Relaxed structures from a DFT study of Co substituting for Sc at the coincidence interface of Al3Sc(111) with Ru(0001)

They can include metastable forms and reference structures, such as a clean host or a free molecule. Learned potentials proposed many of the starting structures, and made any amorphous part.

A periodic cell (Al54CoRu52Sc17), relaxed in r2SCAN with the first 25 atoms held:
124
Lattice="8.6688 5.0049 0 -8.6688 5.0049 0 0 0 22.5399" pbc="T T T"
Ru -1.45 5.388 18.533
Ru 0.716 7.213 18.533
Ru -1.947 8.177 18.533
Ru -0.723 2.644 18.589
Ru -3.371 3.463 18.593
Ru 3.981 3.914 18.589
Ru -5.94 4.21 18.589
Ru 1.167 4.574 18.629
Ru 6.015 5.798 18.593
Ru -3.961 6.318 18.629
Ru 3.344 6.512 18.593
Ru 0.113 9.886 18.629
Ru 1.996 1.921 18.665
Al 3.461 2.65 20.705
Al -2.259 2.723 20.696
Al 0.632 2.825 20.705
Al 4.818 5.204 20.696
Al -6.774 5.293 20.705
Al 3.428 7.845 20.696
Al -0.73 5.262 20.84
Al -2.417 7.616 20.84
Al 0.465 7.9 20.84
Sc -3.724 5.145 20.895
Sc 7.648 5.263 20.895
Sc 2.064 5.365 20.895
Al 0.553 1.094 0.644
Al 1.999 3.584 0.645
Al -5.234 6.091 0.648
Al -3.777 3.57 0.676
Sc -0.883 3.571 0.665
Sc 4.862 3.589 0.664
Al -2.318 6.084 0.683
Al 0.547 6.117 0.682
Al 3.454 6.111 0.676
Al 6.309 6.097 0.677
Al -0.913 8.58 0.683
Sc 2.006 8.615 0.664
Al -0.893 1.925 3.039
Sc 1.993 1.923 3.017
Al -5.234 4.428 3.039
Al 0.551 4.425 3.039
Al 3.44 4.423 3.04
Al 6.32 4.419 3.05
Al -3.786 6.927 3.04
Sc -0.895 6.928 3.042
Sc 4.884 6.928 3.03
Al 0.548 9.432 3.039
Al -2.332 4.422 3.05
Al 1.993 6.939 3.051
Al -2.333 2.77 5.399
Al 0.551 2.766 5.405
Al 3.443 2.754 5.405
Al 4.888 5.249 5.398
Al -6.684 5.26 5.405
Sc -3.788 5.256 5.423
Al -0.894 5.26 5.411
Sc 1.998 5.262 5.423
Sc 7.768 5.266 5.423
Al -2.345 7.762 5.41
Al 0.549 7.768 5.411
Al 3.424 7.765 5.399
Al 0.514 1.113 7.796
Al -3.83 3.579 7.76
Sc -0.893 3.644 7.773
Al 2.027 3.613 7.796
Sc 4.92 3.568 7.772
Al -5.235 6.058 7.793
Al -2.386 6.071 7.832
Al 0.59 6.073 7.829
Al 3.474 6.069 7.758
Al 6.33 6.145 7.755
Sc 1.947 8.582 7.776
Al -0.9 8.653 7.833
Co 4.881 6.931 9.462
Sc 1.995 1.924 10.134
Al -2.811 4.283 10.245
Al 6.425 4.908 10.238
Al 2.35 6.601 10.242
Sc -0.895 6.928 10.155
Al -1.065 2.297 10.279
Al -5.479 4.099 10.286
Al 3.839 4.388 10.278
Al 0.633 4.452 10.272
Al -3.797 6.858 10.273
Al 0.474 9.496 10.275
Ru 4.884 6.923 12.156
Ru -1.093 1.045 12.351
Ru 3.546 2.345 12.361
Ru 0.848 3.048 12.361
Ru -1.713 3.829 12.384
Ru 5.507 4.169 12.379
Ru -4.373 4.68 12.36
Ru 2.785 5.032 12.359
Ru -7.077 5.367 12.362
Ru 0.223 5.78 12.37
Ru -2.444 6.527 12.371
Ru 2.198 7.759 12.389
Ru -0.459 8.46 12.374
Ru -3.328 3.435 14.394
Ru -1.341 5.377 14.448
Ru 5.973 5.768 14.391
Ru 3.345 6.557 14.396
Ru 0.669 7.307 14.45
Ru -2.007 8.084 14.447
Ru 1.996 1.919 14.462
Ru -0.671 2.641 14.451
Ru 3.958 3.865 14.451
Ru -5.966 4.252 14.454
Ru 1.294 4.579 14.464
Ru -8.625 4.985 14.463
Ru -4.018 6.2 14.464
Ru -1.097 1.112 16.508
Ru 3.53 2.336 16.527
Ru 0.868 3.041 16.527
Ru -1.801 3.821 16.505
Ru 5.54 4.26 16.505
Ru -4.426 4.65 16.51
Ru 2.842 5.003 16.509
Ru -7.081 5.39 16.528
Ru 0.193 5.745 16.491
Ru -2.459 6.575 16.489
Ru 4.887 6.925 16.484
Ru 2.248 7.692 16.505
Ru -0.417 8.457 16.49

A periodic cell (Al54CoRu52Sc17, net moment 1.6 μB), relaxed in r2SCAN with the first 25 atoms held:
124
Lattice="8.6688 5.0049 0 -8.6688 5.0049 0 0 0 22.5399" pbc="T T T"
Ru -1.45 5.388 18.533
Ru 0.716 7.213 18.533
Ru -1.947 8.177 18.533
Ru -0.723 2.644 18.589
Ru -3.371 3.463 18.593
Ru 3.981 3.914 18.589
Ru -5.94 4.21 18.589
Ru 1.167 4.574 18.629
Ru 6.015 5.798 18.593
Ru -3.961 6.318 18.629
Ru 3.344 6.512 18.593
Ru 0.113 9.886 18.629
Ru 1.996 1.921 18.665
Al 3.461 2.65 20.705
Al -2.259 2.723 20.696
Al 0.632 2.825 20.705
Al 4.818 5.204 20.696
Al -6.774 5.293 20.705
Al 3.428 7.845 20.696
Al -0.73 5.262 20.84
Al -2.417 7.616 20.84
Al 0.465 7.9 20.84
Sc -3.724 5.145 20.895
Sc 7.648 5.263 20.895
Sc 2.064 5.365 20.895
Al 0.551 1.098 0.649
Al 2 3.588 0.65
Al -3.777 3.574 0.68
Sc -0.882 3.576 0.665
Sc 4.863 3.591 0.666
Al -5.233 6.094 0.651
Al -2.319 6.086 0.686
Al 0.549 6.12 0.687
Al 3.455 6.113 0.678
Al 6.31 6.101 0.681
Al -0.914 8.585 0.688
Sc 2.005 8.619 0.665
Al -0.895 1.931 3.044
Sc 1.995 1.929 3.026
Al -5.233 4.431 3.044
Al 0.552 4.429 3.043
Al 3.442 4.43 3.044
Al -3.786 6.933 3.044
Sc 4.884 6.934 3.041
Al 0.548 9.439 3.042
Al -2.332 4.426 3.057
Al 6.321 4.428 3.056
Sc -0.895 6.934 3.057
Al 1.995 6.944 3.057
Al -2.344 2.766 5.419
Al 0.546 2.769 5.408
Al 3.442 2.769 5.407
Al -6.676 5.264 5.408
Sc -3.782 5.273 5.433
Al -0.9 5.269 5.423
Sc 1.989 5.271 5.434
Al 4.885 5.274 5.418
Sc 7.773 5.263 5.436
Al -2.338 7.774 5.422
Al 0.55 7.768 5.422
Al 3.443 7.767 5.418
Al 0.522 1.094 7.799
Al -3.805 3.63 7.818
Sc -0.917 3.607 7.761
Al 2.003 3.631 7.796
Sc 4.898 3.621 7.758
Al -5.212 6.086 7.795
Al -2.335 6.13 7.836
Al 0.521 6.098 7.835
Al 3.425 6.077 7.822
Al 6.357 6.113 7.821
Al -0.879 8.592 7.838
Sc 1.999 8.588 7.76
Co -0.902 6.942 9.818
Sc 2.001 1.937 10.099
Al -0.868 2.208 10.231
Al -5.489 4.324 10.236
Al 3.668 4.286 10.225
Al 6.581 4.347 10.223
Al -2.364 4.718 10.235
Al 1.76 6.781 10.228
Sc 4.88 6.958 10.158
Al 0.505 4.459 10.25
Al -3.716 6.991 10.253
Al 0.544 9.387 10.253
Ru -1.17 1.033 12.319
Ru 3.532 2.365 12.326
Ru 0.838 3.022 12.324
Ru -4.326 4.614 12.33
Ru 2.812 5.098 12.328
Ru -7.046 5.372 12.326
Ru 0.194 5.851 12.289
Ru -2.37 6.517 12.296
Ru -0.511 8.4 12.289
Ru -1.78 3.735 12.38
Ru 5.463 4.263 12.378
Ru 2.311 7.749 12.385
Ru 4.885 6.918 12.574
Ru 1.995 1.919 14.44
Ru -0.659 2.622 14.44
Ru 3.935 3.862 14.44
Ru -5.956 4.272 14.441
Ru 1.288 4.594 14.407
Ru -1.334 5.363 14.411
Ru -4.002 6.194 14.409
Ru 0.675 7.318 14.409
Ru -2.019 8.083 14.411
Ru 0.032 9.975 14.405
Ru -3.322 3.487 14.499
Ru 6.018 5.734 14.497
Ru 3.293 6.534 14.501
Ru -1.061 1.103 16.523
Ru 3.537 2.326 16.519
Ru 0.872 3.051 16.52
Ru -1.769 3.829 16.516
Ru 5.532 4.226 16.517
Ru -4.436 4.685 16.525
Ru 2.815 4.975 16.524
Ru -7.092 5.388 16.52
Ru 0.195 5.752 16.467
Ru -2.455 6.57 16.467
Ru 4.886 6.923 16.52
Ru 2.224 7.715 16.516
Ru -0.42 8.455 16.467

A periodic cell (Al54CoRu52Sc17, net moment 1.6 μB), relaxed in r2SCAN with the first 25 atoms held:
124
Lattice="8.6688 5.0049 0 -8.6688 5.0049 0 0 0 22.5399" pbc="T T T"
Ru -1.45 5.388 18.533
Ru 0.716 7.213 18.533
Ru -1.947 8.177 18.533
Ru -0.723 2.644 18.589
Ru -3.371 3.463 18.593
Ru 3.981 3.914 18.589
Ru -5.94 4.21 18.589
Ru 1.167 4.574 18.629
Ru 6.015 5.798 18.593
Ru -3.961 6.318 18.629
Ru 3.344 6.512 18.593
Ru 0.113 9.886 18.629
Ru 1.996 1.921 18.665
Al 3.461 2.65 20.705
Al -2.259 2.723 20.696
Al 0.632 2.825 20.705
Al 4.818 5.204 20.696
Al -6.774 5.293 20.705
Al 3.428 7.845 20.696
Al -0.73 5.262 20.84
Al -2.417 7.616 20.84
Al 0.465 7.9 20.84
Sc -3.724 5.145 20.895
Sc 7.648 5.263 20.895
Sc 2.064 5.365 20.895
Al 0.55 1.096 0.654
Al -3.779 3.571 0.681
Sc -0.883 3.574 0.668
Al 1.999 3.587 0.655
Sc 4.862 3.59 0.668
Al -5.235 6.093 0.655
Al -2.321 6.084 0.688
Al 0.55 6.117 0.688
Al 3.453 6.111 0.681
Al 6.309 6.099 0.683
Al -0.915 8.584 0.689
Sc 2.004 8.617 0.667
Al -0.897 1.929 3.049
Sc 1.992 1.925 3.048
Al -5.237 4.428 3.05
Al 0.549 4.426 3.047
Al -3.79 6.931 3.048
Sc -0.898 6.93 3.049
Sc 4.883 6.931 3.045
Al 0.547 9.435 3.047
Al -2.336 4.424 3.056
Al 3.439 4.426 3.05
Al 6.318 4.425 3.056
Al 1.993 6.94 3.057
Al -2.351 2.768 5.421
Al 0.547 2.762 5.441
Al 3.434 2.759 5.442
Sc 1.992 5.248 5.436
Al -6.682 5.265 5.441
Sc -3.803 5.269 5.435
Al -0.905 5.254 5.41
Al 4.887 5.266 5.422
Sc 7.779 5.276 5.437
Al -2.35 7.777 5.411
Al 0.558 7.767 5.41
Al 3.432 7.758 5.422
Al -3.836 3.615 7.804
Sc -0.95 3.643 7.781
Sc 4.941 3.616 7.783
Al -2.398 6.097 7.79
Al 0.569 6.055 7.789
Al 3.438 6.051 7.805
Al 6.354 6.133 7.803
Sc 1.971 8.54 7.785
Al -0.878 8.651 7.79
Al 0.554 1.125 7.855
Al 2.009 3.57 7.856
Al -5.27 6.094 7.852
Co 1.991 1.911 9.846
Sc -0.905 6.937 10.076
Al -0.678 2.153 10.243
Al 3.508 4.113 10.245
Al -5.545 4.514 10.249
Al -2.555 4.573 10.198
Al 6.554 4.555 10.191
Al 1.963 6.674 10.198
Sc 4.867 6.941 10.153
Al 0.652 4.378 10.256
Al -3.885 6.859 10.26
Al 0.526 9.565 10.262
Ru -1.177 1.036 12.326
Ru 3.474 2.333 12.316
Ru 0.896 2.994 12.311
Ru -4.324 4.61 12.331
Ru 2.821 5.107 12.335
Ru -7.052 5.435 12.319
Ru 0.245 5.821 12.307
Ru -2.422 6.49 12.312
Ru -0.502 8.459 12.313
Ru -1.766 3.759 12.362
Ru 5.472 4.243 12.357
Ru 2.289 7.75 12.366
Ru 4.888 6.922 12.568
Ru -0.652 2.636 14.428
Ru 3.944 3.852 14.428
Ru -5.971 4.271 14.43
Ru 1.296 4.581 14.419
Ru -8.629 4.986 14.421
Ru -1.328 5.364 14.407
Ru -4.018 6.196 14.422
Ru 0.674 7.324 14.407
Ru -2.023 8.079 14.406
Ru 1.995 1.919 14.483
Ru -3.307 3.491 14.489
Ru 6.012 5.721 14.486
Ru 3.286 6.548 14.49
Ru -1.071 1.109 16.518
Ru 3.541 2.331 16.523
Ru 0.867 3.054 16.523
Ru -1.766 3.829 16.513
Ru 5.528 4.225 16.515
Ru -4.437 4.675 16.52
Ru 2.824 4.981 16.519
Ru -7.09 5.384 16.523
Ru 0.198 5.754 16.466
Ru -2.454 6.568 16.466
Ru 4.887 6.924 16.511
Ru 2.225 7.72 16.515
Ru -0.423 8.456 16.466

A periodic cell (Al54CoRu52Sc17, net moment 1 μB), relaxed in r2SCAN with the first 25 atoms held:
124
Lattice="8.6688 5.0049 0 -8.6688 5.0049 0 0 0 22.5399" pbc="T T T"
Ru -1.45 5.388 18.533
Ru 0.716 7.213 18.533
Ru -1.947 8.177 18.533
Ru -0.723 2.644 18.589
Ru -3.371 3.463 18.593
Ru 3.981 3.914 18.589
Ru -5.94 4.21 18.589
Ru 1.167 4.574 18.629
Ru 6.015 5.798 18.593
Ru -3.961 6.318 18.629
Ru 3.344 6.512 18.593
Ru 0.113 9.886 18.629
Ru 1.996 1.921 18.665
Al 3.461 2.65 20.705
Al -2.259 2.723 20.696
Al 0.632 2.825 20.705
Al 4.818 5.204 20.696
Al -6.774 5.293 20.705
Al 3.428 7.845 20.696
Al -0.73 5.262 20.84
Al -2.417 7.616 20.84
Al 0.465 7.9 20.84
Sc -3.724 5.145 20.895
Sc 7.648 5.263 20.895
Sc 2.064 5.365 20.895
Al 0.551 1.097 0.647
Al 2 3.59 0.642
Al -5.234 6.093 0.649
Al -3.78 3.574 0.68
Sc -0.883 3.576 0.667
Sc 4.863 3.593 0.668
Al -2.319 6.087 0.682
Al 0.548 6.122 0.686
Al 3.455 6.115 0.68
Al 6.308 6.102 0.676
Al -0.914 8.586 0.687
Sc 2.005 8.619 0.688
Al -0.895 1.934 3.04
Sc 1.994 1.935 3.012
Al 0.55 4.431 3.041
Al 3.443 4.431 3.046
Al -3.789 6.937 3.04
Sc -0.894 6.935 3.047
Sc 4.881 6.934 3.043
Al -5.237 4.438 3.059
Al -2.336 4.425 3.051
Al 6.32 4.425 3.052
Al 1.993 6.948 3.079
Al 0.548 9.444 3.056
Al -2.377 2.771 5.428
Al 0.542 2.755 5.411
Al 3.45 2.75 5.417
Sc 1.995 5.222 5.408
Sc -3.77 5.282 5.406
Al -0.891 5.265 5.412
Al 4.877 5.274 5.426
Sc 7.743 5.293 5.409
Al -2.325 7.779 5.413
Al -6.686 5.242 5.458
Al 0.618 7.809 5.485
Al 3.372 7.797 5.5
Al 0.562 1.07 7.774
Al -3.996 3.58 7.791
Sc -0.945 3.643 7.77
Al 2.022 3.584 7.786
Sc 4.972 3.605 7.78
Al -5.295 6.012 7.767
Al 3.422 6.05 7.788
Al -2.394 6.084 7.762
Al 0.601 6.072 7.771
Al 6.346 6.135 7.78
Al -0.685 8.631 7.773
Co 2.011 8.003 8.292
Sc -0.942 6.871 10.047
Sc 1.981 1.913 10.113
Al -5.485 4.247 10.147
Sc 4.887 6.861 10.115
Al -0.883 2.157 10.21
Al 3.686 4.223 10.24
Al 0.514 4.381 10.243
Al -2.606 4.511 10.168
Al 6.636 4.538 10.198
Al -3.824 6.856 10.227
Al 0.617 9.333 10.154
Al 1.957 6.604 10.257
Ru -1.173 1.047 12.348
Ru 3.545 2.356 12.337
Ru 0.83 3.023 12.336
Ru -4.353 4.611 12.306
Ru 2.829 5.08 12.34
Ru -7.069 5.339 12.3
Ru 0.249 5.806 12.314
Ru -2.432 6.5 12.315
Ru -0.481 8.458 12.297
Ru -1.769 3.764 12.358
Ru 5.484 4.245 12.363
Ru 2.283 7.738 12.387
Ru 4.887 6.921 12.556
Ru 1.993 1.911 14.436
Ru -0.668 2.639 14.444
Ru 3.954 3.858 14.444
Ru -5.964 4.265 14.439
Ru 1.301 4.579 14.429
Ru -1.329 5.365 14.41
Ru -4.016 6.181 14.427
Ru 0.668 7.319 14.414
Ru -2.014 8.076 14.405
Ru 0.036 9.988 14.421
Ru -3.321 3.495 14.478
Ru 6.008 5.729 14.485
Ru 3.298 6.535 14.491
Ru -1.069 1.107 16.52
Ru 3.533 2.325 16.519
Ru 0.874 3.045 16.521
Ru -1.777 3.832 16.516
Ru 5.536 4.226 16.517
Ru -4.439 4.674 16.521
Ru 2.825 4.977 16.522
Ru -7.089 5.388 16.52
Ru 0.196 5.751 16.47
Ru -2.454 6.569 16.469
Ru 4.888 6.927 16.514
Ru 2.226 7.713 16.514
Ru -0.422 8.455 16.469
